First-principles data

crystal	symmetry	system	functional	result
ZrCu2P2	Cmcm, #63	-	r2SCAN	imaginary part of the dielectric constant due to interband transitions at 0.5 eV 42; imaginary part of the dielectric constant due to interband transitions at 0.75 eV 48; imaginary part of the dielectric constant due to interband transitions at 1 eV 37; imaginary part of the dielectric constant due to interband transitions at 1.25 eV 30; imaginary part of the dielectric constant due to interband transitions at 1.5 eV 29; imaginary part of the dielectric constant due to interband transitions at 2 eV 23
RbK2Br3	P-3m1, #164	-	r2SCAN+rVV10 shifted to the HSE06 gap	direct absorption onset at α = 1 μm⁻¹ 5.62 eV; calculated energy difference ΔE (absorption onset minus band gap) 0.01 eV; direct absorption onset at α = 10 μm⁻¹ 6.43 eV; absorption coefficient at 589 nm from direct transitions 0.00 per μm; limiting efficiency of a 0.5-micrometre-thick solar cell based on the direct absorption spectrum 0.0 %
CeCo12B6	R-3m	-	r2SCAN	average volume per atom 10 Å3/atom
KCe2CuS5	I4/mcm, #140	-	r2SCAN	energy separation ΔE to the next valence band 0.00 eV
MgNiI4	P2/m, #10	-	r2SCAN+U+rVV10	Ni–I nearest-neighbor distance 2.79 Å; Mg–I nearest-neighbor distance 2.88 Å
Ba2Ru2P2N	C2/m, #12	-	r2SCAN	real part of the dielectric constant at a wavelength of 633 nm 0.91; imaginary part of the dielectric function at 633 nm 12
Ti2AuZn	Pmmm, #47	-	r2SCAN	Ti-site V_zz 2.17 ×10²¹ V/m²; EFG asymmetry (Ti) 0.09; Ti quadrupolar coupling constant C_Q (absolute value) 13.0 MHz; highest pure quadrupole resonance frequency of titanium 2.78 MHz; Zn-site V_zz -4.81 ×10²¹ V/m²; EFG asymmetry (Zn) 0.12
Na2Pb3US6	C2/m	-	r2SCAN+rVV10	convex hull distance ΔE_hull 12 meV/atom; cohesion energy 4.17 eV/atom; calculated density 6.17 g/cc; spin-orbit-corrected formation energy per atom -1.107 eV/atom
K3Gd(PO4)2	P21/m, #11	155Gd Mössbauer parameters	r2SCAN	Gd IS (vs. SmPd3 source) 0.60 mm/s; eQV_zz(Gd) -6.26 mm/s; Gd-site V_zz -14.2 ×10²¹ V/m²; EFG asymmetry (Gd) 0.04
Li2ScTiO4	Imm2, #44	-	r2SCAN+U	electron effective mass along the a axis 0.59 m_0; electron effective mass along b 0.73 m_0; electron effective mass m_e* along the c direction 4.3 m_0
ScPSe3S	P-1, #2	-	r2SCAN+rVV10	m_h* (5° from b*) 0.73 m_0; hole effective mass at 7° from the c axis 1.6 m_0; m_h at 7° to the (100) plane normal 3.2 m_0
Ca2Ni4RhAs3	P-4m2, #115	-	r2SCAN	formation enthalpy -0.6 eV/atom